Computed values

Q: What does r2SCAN give for Bi segregated at the Σ5 (210)[001] symmetric tilt grain boundary in fcc Cu (most stable site, one solute atom per 0.86 nm²)?
A: The distance from the Bi solute to the nearest Cu atom is 2.74 Å, the Bader charge of the Bi solute is 0.17 e and the volume of the Voronoi polyhedron around the Bi solute is 15.4 Å3.